Computed values

## Ba4Bi2O in I4/mmm
r2SCAN+rVV10 results
energy separation ΔE to the next valence band: 0.00 eV

## BaSr2In2As4 in C2/m
r2SCAN+rVV10 results
energy separation ΔE to the next valence band: 0.81 eV